Computed values

[r2SCAN] Ba2LuCuO4 (P4/mmm): static dielectric constant = 29.7
[r2SCAN] La2BeO4 (lanthanum beryllium oxide) (P21/c): static dielectric constant = 29.0
[r²SCAN+rVV10] sodium yttrium chloride (Na3YCl6) (R-3): static dielectric constant = 5.9
[r²SCAN+rVV10] AgScP2S6 (P-31c): static dielectric constant = 10.0
[r²SCAN+rVV10] LiPt2S3 (lithium platinum sulfide) (P63mc): static dielectric constant = 17.6
[r²SCAN+rVV10] KBiS2 (R-3m): static dielectric constant = 40.9
[HSE06] ilmenite-type magnesium metatitanate: static dielectric constant = 18.0 [observed: static permittivity 17 (ceramic, at 1 MHz)]
[r2SCAN] Ba2HfO4 (barium hafnium oxide) (I4/mmm): static dielectric constant = 29.1
[r²SCAN+rVV10] Na2AlBS4 (C2/c): static dielectric constant = 8.8
[r2SCAN] Li2TaSbO6 (P-1): static dielectric constant = 13.2
[r²SCAN+rVV10] thallium(I) selenite (Tl2SeO3) (Cm): static dielectric constant = 19.4
[r²SCAN+rVV10] PdSiS (Pca21): static dielectric constant = 22.8